{"compound": "Li2Ta4O11", "space_group": "R-3c", "method": "BSE on r2SCAN", "O K-edge linear dichroism [Mb]": 1.14, "BSE core-exciton binding energy of the first O K-edge peak [eV]": 0.9}
{"compound": "rhombohedral Sr3NaSbO6", "space_group": "R-3c", "method": "BSE on r2SCAN", "O K-edge linear dichroism [Mb]": 0.43, "BSE core-exciton binding energy of the first O K-edge peak [eV]": 1.2}